Calculated properties

compound  space group  case  functional  remark  result
Sb₃Se₄  R-3m  -  TM  -  DOS near EF (about ±0.4 eV) 0.377 states/eV per atom
PdPt₂Si₄  R-3m  iridium replacing platinum, on 1 of 8 sublattice sites  r2SCAN+SOC  -  DOS near EF (about ±0.4 eV) 0.304 states/eV per atom
Sc6Te5BrS6  P-1  far pair  DFT-PBEsol  doubtful: this method may have relaxed the cell to another structure than the given one  DOS near EF (about ±0.4 eV) 0.352 states/eV per atom; E_int of the pair (< 0 for attraction) -0.087 eV
GeY  Pnma  -  DFT-r2SCAN  -  DOS near EF (about ±0.4 eV) 0.437 states/eV per atom
AgIn₂MnTe₄  I-42m  rhenium replacing manganese, on 1 of 4 sublattice sites  r2SCAN+rVV10  -  DOS near EF (about ±0.4 eV) 0.293 states/eV per atom; spin polarization around the Fermi energy -15.80 %; net μ_spin per cell 14.49 μB; largest single-site spin moment (m_max) 4.490 μB
Nb₄Rh  R-3m  neutral interstitial carbon atom, 35-atom supercell  N12  -  DOS near EF (about ±0.4 eV) 0.938 states/eV per atom
Ti3CrC4  R-3m  -  HISS  -  DOS near EF (about ±0.4 eV) 0.186 states/eV per atom; spin polarization around the Fermi energy 57.16 %; largest single-site spin moment (m_max) 2.361 μB
TaPt7  C2/m  neutral O interstitial, 32-atom cell  DFT-HSE06  -  DOS near EF (about ±0.4 eV) 0.529 states/eV per atom
Sr3LaFe4O12  Im-3m  -  BEEF-vdW  -  DOS near EF (about ±0.4 eV) 0.318 states/eV per atom; largest single-site spin moment (m_max) 2.883 μB
FeMg₃O₄  Pm-3m  -  DFT-PBEsol  -  DOS near EF (about ±0.4 eV) 0.371 states/eV per atom; spin polarization around the Fermi energy -76.72 %; largest single-site spin moment (m_max) 3.493 μB; mixing enthalpy with respect to Fm-3m FeO and Fm-3m MgO 34.98 meV per atom
RhZn2Ga  P4/mmm  neutral Zn vacancy, 32-atom cell  DFT-PBEsol  -  DOS near EF (about ±0.4 eV) 0.401 states/eV per atom
AlGaLaPd  R3m  germanium replacing gallium, on 1 of 8 sublattice sites  DFT-r2SCAN  -  DOS near EF (about ±0.4 eV) 0.596 states/eV per atom